Calculated properties

[r²SCAN] Y2In5Ga (space group Pbam): ΔEf = -0.5 eV/atom
[r²SCAN] Cu2CoGeSe4 (space group I-4): ΔEf = -0.3 eV/atom
[r²SCAN] SrScSn (space group P4/nmm): ΔEf = -0.7 eV/atom
[r²SCAN] ZrRu4Sn3 (space group I4/mmm): ΔEf = -0.4 eV/atom
[r²SCAN] Sr2InSn (space group P4/mmm): ΔEf = -0.6 eV/atom
[r2SCAN+U] TlCe(SO4)2 (space group R-3m): ΔEf = -2.2 eV/atom
[r2SCAN+U] K3Li2VF8 (space group P-3m1): ΔEf = -3.1 eV/atom
[r²SCAN] Y5ScRu6 (space group Immm): ΔEf = -0.3 eV/atom
[r²SCAN] BaCaZr8(PO4)12 (space group P-1): ΔEf = -3.0 eV/atom
[r2SCAN+U+rVV10] Na2VBr4 (space group Cmmm): ΔEf = -1.5 eV/atom
[r²SCAN] PtSc6S4 (space group Cmcm): ΔEf = -1.8 eV/atom
[r2SCAN+U] Mn3(P2O7)2 (space group P-1): ΔEf = -2.3 eV/atom
[r2SCAN+rVV10] TlAuNpTe3 (space group P2_1/m): ΔEf = -0.7 eV/atom
[r2SCAN+rVV10] Rb2SrMgBr6 (space group P21/c): ΔEf = -2.0 eV/atom
[r²SCAN] Pr2Cu2O5 (space group Pbam): ΔEf = -2.3 eV/atom
[r2SCAN+rVV10] AgCu2GaTe4 (space group I-42m): ΔEf = -0.2 eV/atom
[r2SCAN+rVV10] C8H8ClNO2 (space group P2_1): ΔEf = -0.3 eV/atom
[r²SCAN] V2CoPt8 (space group C2/m): ΔEf = -0.4 eV/atom
[r²SCAN] BaFeSi3 (space group I4mm): ΔEf = -0.1 eV/atom
[r²SCAN] Ca2VN3 (space group Cmce): ΔEf = -1.4 eV/atom
[r²SCAN] Mg2RuGa3 (space group Cmcm): ΔEf = -0.3 eV/atom
[r²SCAN] LaAg12 (space group I4/mmm): ΔEf = -0.1 eV/atom
[r2SCAN+U] Sr6Co4O13 (space group C2/m): ΔEf = -2.2 eV/atom
[r²SCAN] Ba2AgGa4Sn3 (space group P-4m2): ΔEf = -0.4 eV/atom
[r²SCAN] CaPd2Zn9 (space group P6/mmm): ΔEf = -0.2 eV/atom
[r2SCAN+rVV10] TcSe3O4 (space group Pm): ΔEf = -0.8 eV/atom
[r²SCAN] Na2PbNpO6 (space group P2_1/c): ΔEf = -2.1 eV/atom
[r²SCAN] Cs2LiAgF4 (space group I-4): ΔEf = -2.5 eV/atom
[r²SCAN] Na3Pd3In2 (space group P-62m): ΔEf = -0.4 eV/atom
[r²SCAN] Ni5Ir (space group P4/mmm): ΔEf = 0.1 eV/atom
[r²SCAN] In7Ga2Sn2 (space group C2/m): ΔEf = 0.1 eV/atom
[r²SCAN] Ba2SrPd2 (space group P4/mbm): ΔEf = -0.5 eV/atom